DFT results

1. α-aluminium oxide, Sc incorporated on the Al sublattice, spin-1/2 center with charge -1 and roughly C1 symmetry: HSE06 summed spin population Σρ(Al) 0.05 electrons, summed spin population Σρ(O) 0.23 electrons, summed spin population Σρ(Sc) 0.73 electrons